Calculated properties

According to DFT (LDA), a C(i)^{0} center in Bi3Ca9N2 [P-3m1, #164] (periodic cell with 28 atoms) has a density of states within about 0.4 eV of the Fermi level of 0.199 states/eV per atom. At the DFT-r2SCAN level, Al substituting for Si (next to 4 Mo, 1 Si and 4 Ti) in Ti2Mo3Si4 [P21/c] (1 in 16) shows a lattice constant a of 6.582 Å, a lattice constant b of 6.634 Å, a lattice constant c of 6.434 Å, a mean distance from the doped site to its 9 nearest neighbours of 2.666 Å and a change in volume per atom of 0.515 %. At the DFT-HSE06 level, a (100) slab of AlAs3In2 [C2, #5] (12.6 Å thick film) shows a calculated band gap of 1.6 eV. At the DFT-PBEsol level, a (110)-oriented film of Al2NiRh (approximately 12 Å thick, with Co on the outermost Al sites) shows a work function of 5.0 eV.